First-principles data

C15 ZrCr2 in Fd-3m, -1.5% biaxial strain in the (111) plane; r2SCAN; density of states N(E) averaged over approximately EF ± 0.2 eV: 0.612 states/eV per atom; strain-induced change in total energy: 5.201 meV per atom; average in-plane stress (σxx + σyy)/2 (tensile > 0): -3.908 GPa
Sr2HfZrSb4 in P2/m; SCAN+rVV10; density of states N(E) averaged over approximately EF ± 0.2 eV: 0.186 states/eV per atom